With RPBE, we obtain for diffusive transport of manganese in the bulk of copper (remark: the same calculation in r2SCAN missed its lab check) a migration barrier of the pair of substitutional Mn and a vacancy on Cu sites of 0.65 eV.